Ti12AgIn3 (No. 123), cadmium at the indium position (site 2 of 2), 1 in 6 / PBEsol / density of states N(E) averaged over approximately EF ± 0.4 eV 1.323 states/eV per atom
Nb2BAs (No. 194), (11-20) face, 5.0 Å film / r2SCAN / density of states N(E) averaged over approximately EF ± 0.2 eV 0.398 states/eV per atom
Cs2NaLiTeSe (No. 24) / PBEsol / E_form -1.08 eV atom⁻¹
Sr2ZnPBi (No. 11), (010) face, 4.5 Å film / HISS+SOC (remark: doubtful: it includes the strain energy of another functional's geometry) / surface energy per unit area 0.68 J/m^2
WSnS2Se2, 2D sheet / PBEsol / density of states N(E) averaged over approximately EF ± 0.4 eV 0.331 states/eV per atom
SrMg2P2 (P-3m1), (11-20) surface, 10.7 Å film / mBEEF / E_vac − E_CBM 2.64 eV
ilmenite-type zinc metasilicate / HSE06+SOC / calculated maximum gap around the Fermi energy 5.931 eV / calculated E_LUMO − E_HOMO 5.931 eV
MnZn2N3 (No. 36), (100) face, 9.4 Å film / r2SCAN (remark: not the ground state) / magnetic moment per atom 0.33 μ_B/atom
LiNbOsSn (F-43m) / HSE06 / calculated lowest direct band-gap energy E_dir 1.893 eV / harmonic average of the effective mass of holes over crystal directions 0.445 m_0
RbBeF3 (No. 19) / HSE06 / calculated maximum gap around the Fermi energy 8.880 eV / calculated E_LUMO − E_HOMO 8.880 eV
Ba3Zn4Ge2 (No. 12), (110) face, 8.2 Å film / PBEsol / density of states N(E) averaged over approximately EF ± 0.2 eV 0.681 states/eV per atom
Nb5Ge (No. 65), neutral missing germanium atom, 24-atom cell / r2SCAN (remark: doubtful: the result may have an error that comes from the set-up or the analysis) / mean radial displacement of the defect's first coordination shell (positive outward) -0.030 angstrom
CdHgZn2Se4 (No. 6) / PBEsol / elastic Debye temperature θD 201.1 K
calcium pyroniobate (No. 12), (110) face, 16.4 Å film / PBEsol / E_vac − E_CBM 2.97 eV
Sc4ZnC2Bi (No. 187) / PBEsol / minimum optical phonon frequency ω_min at the Γ point (imaginary modes negative) 50.27 1/cm
disilicon dinitride oxide (No. 36), rhodium at the silicon position, 1 in 12 / DD-r²SCANH / calculated E_LUMO − E_HOMO 3.707 eV / total magnetization of the cell 1 Bohr magnetons / maximum site-projected spin moment 0.613 Bohr magnetons
SnPt2O6, neutral missing platinum atom in a sheet, 27-atom cell / revTPSS (remark: doubtful) / ionization potential 7.59 eV
Zr6GaBi2 (P-62m), neutral Zr-on-Bi antisite, 27-atom cell / N12 / density of states N(E) averaged over approximately EF ± 0.4 eV 0.772 states/eV per atom
NiCu5 (No. 12), (100) face, 7.5 Å film / PBEsol / surface energy per unit area 1.95 J/m^2
MnCo5Zn2 (I4/mmm) / r2SCAN / density of states N(E) averaged over approximately EF ± 0.2 eV 0.711 states/eV per atom / spin polarization near the Fermi level -47.25 % / VRH shear modulus G 83.64 GPa / Young's modulus (Voigt–Reuss–Hill average) 213.5 GPa / elastic stiffness coefficient c11 313.1 GPa / elastic stiffness coefficient c12 37.70 GPa
MnPtF6 (No. 148) / HSE06 (remark: not the ground state; doubtful: it includes the strain energy of another functional's geometry) / E_form -2.04 eV atom⁻¹
Ru3CuAl8 (No. 71), (010) face, 12.5 Å film / AM05 / vacuum work function 3.16 eV
Mo2Si3C5 (Imm2) / MS1 / density of states N(E) averaged over approximately EF ± 0.2 eV 0.296 states/eV per atom
Ir4BiAs3S4 (R3) / r2SCAN / polycrystalline transverse sound velocity 3.158 km/s / elastic Debye temperature θD 403.3 K
Si2CGe (No. 8) / r²SCAN+SOC / density of states N(E) averaged over approximately EF ± 0.4 eV 0.147 states/eV per atom
Cr2GaSe4 (No. 227), neutral gallium-on-selenium antisite defect, 28-atom cell / HSE06 / density of states N(E) averaged over approximately EF ± 0.4 eV 0.200 states/eV per atom / spin polarization near the Fermi level 63.75 % / total magnetization of the cell 28.48 Bohr magnetons / maximum site-projected spin moment 3.531 Bohr magnetons
Cu3NiTeSe3 (No. 160) / AM05 / E_form 0.03 eV atom⁻¹
Mo4ReS9Te (No. 8) / SCAN+rVV10 / calculated band gap 0.00 eV
Zr2CoS4 (Cm), (010) surface, 7.2 Å film / HSE12s / magnetic moment per atom 0.14 μ_B/atom
Ag4Al (No. 87), (110) face, 4.5 Å film / HISS (remark: doubtful) / vacuum work function 3.82 eV
L12 VRh3, antimony at the rhodium position, 1 in 24 / OFR2 / density of states N(E) averaged over approximately EF ± 0.4 eV 0.802 states/eV per atom
Sc2Co2Si (No. 12), neutral missing scandium atom, 35-atom cell, from the pure elements / HSE06 (remark: doubtful: it includes the strain energy of another functional's geometry) / energy of formation 3.08 eV